| Crystal | Symmetry | Case | Method | Remark | Result |
|---|---|---|---|---|---|
| tetragonal Cu2CdSnTe4 | I-42m, tetragonal | - | r²SCAN | - | formation energy per atom -0.27 eV/atom |
| orthorhombic Sr2ZnO3 | Pnma, orthorhombic | +2% biaxial strain in the (100) plane | GGA-PBEsol | - | minimum optical phonon frequency ω_min at the Γ point (imaginary modes negative) 58.19 1/cm; mean clamped-ion dielectric constant 4.167; polarization-averaged long-wavelength refractive index 2.041 |
| orthorhombic Cu4Al | Cmmm, orthorhombic | - | r²SCAN | - | V/N 13.6 Å3/atom |
| rhombohedral Sr2AsCl | R-3m, rhombohedral | +3% biaxial strain in the (0001) plane | GGA-PBEsol | without LO-TO splitting | ω_max(Γ) 153 1/cm |
| orthorhombic ruthenium diboride | - | - | PBEsol+DMFT | - | maximum dynamically screened moment of a d shell in the paramagnetic state 0.044 Bohr magnetons; largest instantaneous d-electron local moment 1.505 Bohr magnetons; quasiparticle mass renormalization 1.074 |
| cubic ZrNi4Ag | F-43m, cubic | +2.4% biaxial strain in the (001) plane, other dimensions held | HSE | - | DOS near EF (about ±0.2 eV) 0.412 states/eV per atom |
| Y2ZnFe3 | R-3m | - | GGA-PBEsol | without LO-TO splitting | ω_max(Γ) 241 1/cm |
| orthorhombic Ga3SbNAs3 | Pmm2, orthorhombic | on the lattice of Ga3AlNAs3 | r2SCAN+SOC | - | DOS near EF (about ±0.2 eV) 0.392 states/eV per atom |
| monoclinic La4AlGa3 | Cm, monoclinic | +2% biaxial strain in the (001) plane | CHGNet 0.3.0 (machine-learned potential) | doubtful: it relaxed to a cell whose proportions differ from the given one's by over 8% | V/N 28.7 Å3/atom |
| tetragonal MnAl2 | P4/mmm, tetragonal | - | HSE | doubtful | formation energy per atom 0.04 eV/atom |
| monoclinic Li2HgSiS3Se | Cm, monoclinic | - | r²SCAN | - | V/N 21.4 Å3/atom |
| trigonal BaRhPO6 | P312, trigonal | - | optPBE-vdW | - | GH 44.05 GPa; isotropic Young's modulus in the Voigt–Reuss–Hill (VRH) scheme 116.6 GPa; c11 219.1 GPa; c12 111.9 GPa; c13 58.88 GPa; c33 140.4 GPa |
| orthorhombic CuAgIn4Sn4 | Amm2, orthorhombic | - | HSE | - | calculated band gap Eg 0.00 eV |
| tetragonal Li2InGaTe4 | I-4, tetragonal | - | r2SCAN+D3(BJ) | - | calculated band gap Eg 2.12 eV |
| orthorhombic FeNiCo2Ge8 | Immm, orthorhombic | - | HSE | - | formation energy per atom 0.16 eV/atom |
| hexagonal titanium monoselenide (TiSe) | P63/mmc, hexagonal | -0.5% uniaxial strain along [0001] | r²SCAN | - | DOS near EF (about ±0.2 eV) 0.644 states/eV per atom; average Fermi velocity 2.342 10⁵ m/s; strain energy 0.306 meV atom⁻¹; stress along the uniaxial loading direction (positive for tension) -0.918 GPa |